compound  space group  theory  frequency of the highest optical mode at Γ in the computed cell [1/cm]  mixing energy relative to Cs2AgAuF6 and Cs2AgAuCl6 in the I4/mmm structure [meV atom⁻¹]
AuAgCs2Cl5F  Fmm2, #42  SevenNet-l3i5+D3(BJ) (machine-learned potential)  348.4  14.37